Computed values

With r2SCAN, we obtain for NaCl in Fm-3m, No. 225 ([100] tensile deformation with full transverse and shear relaxation) a volumetric strain at a tensile strain of 9.4% of 6.8 % and a volumetric strain at a tensile strain of 10% of 7.2 %.
Calculations on W in Pm-3n, No. 223 (A15-type structure, fully relaxed shear deformation in the (001)[110] system) with r2SCAN yield a volume strain εV under 1.4% applied shear strain of 0.0 %, a volume strain εV under 3.5% applied shear strain of 0.0 %, a volume strain εV under 7% applied shear strain of 0.1 %, a volume strain εV under 10.5% applied shear strain of 0.3 %, a volume strain εV under 14% applied shear strain of 0.5 % and a volume strain εV under 17.5% applied shear strain of 0.8 %.
Calculations on CdSe in F-43m, No. 216 ((111)[11-2] shear loading, all other σij = 0) with r2SCAN yield a volume strain εV under 1.4% applied shear strain of 0.0 %, a volume strain εV under 3.5% applied shear strain of -0.1 %, a volume strain εV under 7% applied shear strain of -0.2 %, a volume strain εV under 10.5% applied shear strain of -0.5 %, a volume strain εV under 14% applied shear strain of -0.8 % and a volume strain εV under 17.5% applied shear strain of -1.3 %.
Calculations on NiAl in Pm-3m, No. 221 ([210] tensile deformation with full transverse and shear relaxation) with r2SCAN yield a volumetric strain at a tensile strain of 15% of 3.8 %, a volumetric strain at a tensile strain of 17.5% of 4.4 %, a volumetric strain at a tensile strain of 20% of 5.0 %, a volumetric strain at a tensile strain of 22.5% of 5.9 %, a volumetric strain at a tensile strain of 25% of 6.6 % and a volumetric strain at a tensile strain of 27.5% of 7.7 %.
With r2SCAN, we obtain for ZnO in P6_3mc, No. 186 (hexagonal wurtzite, stretched by the same strain along both axes in (10-10), thickness unconstrained) a ΔV/V0 at 0.8% biaxial strain of 0.7 %, a ΔV/V0 at 2% biaxial strain of 1.7 %, a ΔV/V0 at 4% biaxial strain of 3.4 %, a ΔV/V0 at 6% biaxial strain of 5.1 %, a ΔV/V0 at 8% biaxial strain of 6.8 % and a ΔV/V0 at 10% biaxial strain of 8.6 %.
With PBEsol, we obtain for Ni3Al in Pm-3m (L12 structure, in tension along [100], other stresses relaxed) (remark: past the first instability in PBEsol) a volumetric strain at a tensile strain of 27.5% of 13.7 %, a volumetric strain at a tensile strain of 30% of 15.6 %, a volumetric strain at a tensile strain of 32.5% of 17.2 %, a volumetric strain at a tensile strain of 35% of 19.0 %, a volumetric strain at a tensile strain of 37.5% of 20.7 % and a volumetric strain at a tensile strain of 40% of 22.6 %.
Calculations on an ordered alloy with Ge on 1 of 16 Ru sites in Ru in P63/mmc (neutral Ru15Ge cell of symmetry P-6m2, in tension along [0001], other stresses relaxed) with r2SCAN (remark: run without spin, though a magnetic state lies lower at the highest stress) yield a volumetric strain at a tensile strain of 11.2% of 6.3 %, a volumetric strain at a tensile strain of 12.5% of 7.1 % and a volumetric strain at a tensile strain of 15% of 8.4 %.
Calculations on an ordered alloy with Sn on 1 of 8 Ge sites in Ge in Fd-3m (neutral Ge7Sn cell of symmetry P-43m, in shear on (111) along [11-2], other stresses relaxed) with r2SCAN yield a volume strain εV under 21% applied shear strain of -0.7 %, a volume strain εV under 24.5% applied shear strain of -1.3 %, a volume strain εV under 28% applied shear strain of -1.8 %, a volume strain εV under 31.5% applied shear strain of -2.3 % and a volume strain εV under 35% applied shear strain of -3.1 %.
With r2SCAN, we obtain for SiO2 in P4_2/mnm, No. 136 (rutile structure, uniaxial tensile stress along [001]) (remark: past the first instability in r2SCAN) a volumetric strain at a tensile strain of 32.5% of 17.8 %.
Calculations on a periodically ordered alloy containing 1 Be_Cu per 16 Cu lattice sites in Cu in Fm-3m, No. 225 (neutral Cu15Be cell of space group Im-3m, uniaxial tension along [110], other stress components relaxed) with r2SCAN yield a volumetric strain at a tensile strain of 1% of 0.3 %, a volumetric strain at a tensile strain of 2.5% of 0.7 %, a volumetric strain at a tensile strain of 5% of 1.1 %, a volumetric strain at a tensile strain of 6.2% of 1.2 %, a volumetric strain at a tensile strain of 7.5% of 1.3 % and a volumetric strain at a tensile strain of 10% of 0.9 %.
With r2SCAN, we obtain for V in Im-3m, No. 229 ([111] tensile deformation with full transverse and shear relaxation) a volumetric strain at a tensile strain of 22.5% of 6.2 % and a volumetric strain at a tensile strain of 25% of 7.5 %.
With r2SCAN, we obtain for MgF2 in P42/mnm (rutile-type structure, in shear on (010) along [001], other stresses relaxed) a volume strain εV under 1.4% applied shear strain of 0.0 %, a volume strain εV under 3.5% applied shear strain of 0.0 %, a volume strain εV under 7% applied shear strain of 0.1 %, a volume strain εV under 10.5% applied shear strain of 0.2 %, a volume strain εV under 14% applied shear strain of 0.3 % and a volume strain εV under 17.5% applied shear strain of 0.4 %.
Calculations on HfO2 in Pca2_1, No. 29 (polar orthorhombic phase (b < c < a), tension in the [100] direction, other stresses zero) with r2SCAN yield a volumetric strain at a tensile strain of 1% of 0.5 %, a volumetric strain at a tensile strain of 2.5% of 1.4 %, a volumetric strain at a tensile strain of 3.8% of 2.3 %, a volumetric strain at a tensile strain of 4.4% of 2.8 % and a volumetric strain at a tensile strain of 5% of 3.5 %.
With r2SCAN+rVV10, we obtain for P in Cmce, No. 64 (black-P-type (axes a < c < b), uniaxial tensile stress along [010]) (remark: past the first instability in r2SCAN+rVV10) a volumetric strain at a tensile strain of 7.5% of 8.1 %, a volumetric strain at a tensile strain of 10% of 10.8 %, a volumetric strain at a tensile strain of 12.5% of 13.5 % and a volumetric strain at a tensile strain of 15% of 16.2 %.
With r2SCAN, we obtain for RuSi in Pm-3m, No. 221 ((110)[001] shear with a fixed superimposed hydrostatic pressure of 8 GPa, other stresses relaxed to their hydrostatic values, stress and strain in excess of the hydrostatic preload) a volume strain εV under 1.4% applied shear strain of 0.0 %, a volume strain εV under 3.5% applied shear strain of 0.1 %, a volume strain εV under 7% applied shear strain of 0.4 % and a volume strain εV under 10.5% applied shear strain of 0.9 %.
Calculations on SiC in F-43m (in compression along [111], other stresses relaxed) with r2SCAN yield a dilatation ΔV/V0 at an applied compressive strain of 12% of -9.0 %, a dilatation ΔV/V0 at an applied compressive strain of 14% of -10.3 %, a dilatation ΔV/V0 at an applied compressive strain of 16% of -11.5 %, a dilatation ΔV/V0 at an applied compressive strain of 18% of -12.6 %, a dilatation ΔV/V0 at an applied compressive strain of 20% of -13.6 % and a dilatation ΔV/V0 at an applied compressive strain of 22% of -14.6 %.
With r2SCAN, we obtain for CdTe in F-43m, No. 216 ([100] compression with full transverse and shear relaxation) (remark: past the first instability in r2SCAN) a dilatation ΔV/V0 at an applied compressive strain of 30% of -10.9 %.
With r2SCAN, we obtain for Si3N4 in P31c, No. 159 (α-Si3N4-type, uniaxial-stress tension in the [2-1-10] direction, remaining stresses relaxed) a volumetric strain at a tensile strain of 15% of 7.7 %, a volumetric strain at a tensile strain of 17.5% of 8.9 %, a volumetric strain at a tensile strain of 18.4% of 9.4 %, a volumetric strain at a tensile strain of 18.8% of 9.6 % and a volumetric strain at a tensile strain of 19.1% of 9.7 %.
Calculations on an ordered alloy with Mn on 1 of 16 Mo sites in Mo in Im-3m (neutral Mo15Mn cell of symmetry Pm-3m, in tension along [100], other stresses relaxed) with r2SCAN yield a volumetric strain at a tensile strain of 1% of 0.5 %, a volumetric strain at a tensile strain of 2.5% of 1.2 %, a volumetric strain at a tensile strain of 5% of 2.3 %, a volumetric strain at a tensile strain of 7.5% of 3.4 %, a volumetric strain at a tensile strain of 10% of 4.4 % and a volumetric strain at a tensile strain of 12.5% of 5.0 %.
With r2SCAN+rVV10, we obtain for SnS2 in P-3m1, No. 164 (1T, tension along [2-1-10], other stresses relaxed) a volumetric strain at a tensile strain of 1% of 0.5 %, a volumetric strain at a tensile strain of 2.5% of 1.1 %, a volumetric strain at a tensile strain of 5% of 1.9 %, a volumetric strain at a tensile strain of 7.5% of 2.7 %, a volumetric strain at a tensile strain of 10% of 3.3 % and a volumetric strain at a tensile strain of 12.5% of 4.3 %.
Calculations on CeO2 in Fm-3m, No. 225 (fluorite structure, uniaxial tension along [100], all other stress components relaxed) with r2SCAN (remark: run without spin, though a magnetic state lies lower at the highest stress; past the first instability in r2SCAN) yield a volumetric strain at a tensile strain of 22.5% of 14.8 %, a volumetric strain at a tensile strain of 25% of 16.9 %, a volumetric strain at a tensile strain of 27.5% of 19.0 %, a volumetric strain at a tensile strain of 30% of 21.2 %, a volumetric strain at a tensile strain of 32.5% of 23.6 % and a volumetric strain at a tensile strain of 35% of 26.1 %.
Calculations on a periodically ordered alloy containing 1 Se_Si per 16 Si lattice sites in Si in Fd-3m, No. 227 (R3m Si15Se cell, zero net charge, [111] tensile loading, transverse and shear stresses relaxed) with r2SCAN (remark: the cell distorts with no load, and only one orientation of that was followed; a metastable form, as the cell has a lower one with no load) yield a volumetric strain at a tensile strain of 15% of 10.5 %, a volumetric strain at a tensile strain of 16.3% of 11.7 %, a volumetric strain at a tensile strain of 17.5% of 12.8 %, a volumetric strain at a tensile strain of 18.1% of 13.5 %, a volumetric strain at a tensile strain of 18.8% of 14.2 % and a volumetric strain at a tensile strain of 20% of 15.6 %.
With r2SCAN, we obtain for WC in P-6m2, No. 187 (structure type WC, compressive load ∥ [2-1-10], other σij = 0) a dilatation ΔV/V0 at an applied compressive strain of 12% of -7.6 %, a dilatation ΔV/V0 at an applied compressive strain of 14% of -8.9 %, a dilatation ΔV/V0 at an applied compressive strain of 16% of -10.1 %, a dilatation ΔV/V0 at an applied compressive strain of 18% of -10.8 % and a dilatation ΔV/V0 at an applied compressive strain of 20% of -10.7 %.
Calculations on NiSi in Pnma, No. 62 (isostructural with MnP, axes chosen so that b < a < c, one-dimensional strain normal to (010), lateral dimensions held constant) with r2SCAN (remark: past the first instability in r2SCAN) yield a volumetric strain at a tensile strain of 37.5% of 37.5 %.